Calculated properties

Cd2Zn2Te3Se [C2, #5]; r2SCAN+rVV10; cell volume per atom: 29.6 Å³/atom
EuVO4 [I41/a]; r²SCAN; calculated density: 5.99 g/cm³; cohesive energy: 6.01 eV per atom
KReO4 [I41/a, #88]; r²SCAN; bulk modulus B0: 25 GPa; vs observed: bulk modulus 18 GPa
Y3CuSnSe7 [P63, #173]; HSE; calculated Eg: 1.93 eV
CaO2 [I4/mmm, #139]; r²SCAN; calculated density: 3.33 g/cm³; energy relative to competing phases: 80 meV atom⁻¹; cohesive energy: 4.67 eV per atom; vs observed: density 3.23 g/cm³
Cu3VO6 [Cmc21, #36]; r2SCAN+DMFT at 600 K, paramagnetic; maximum instantaneous local moment along a single axis (DMFT): 0.94 μ_B; largest dynamically screened local magnetic moment along a single axis in the paramagnetic phase (DMFT): 0.80 μ_B
Au4Sb2O5 [Pnna, #52]; HSE; calculated Eg: 2.28 eV
HgIn2Te [R-3m, #166]; r2SCAN+rVV10; shear modulus G: 16 GPa; Young's modulus (Y): 42 GPa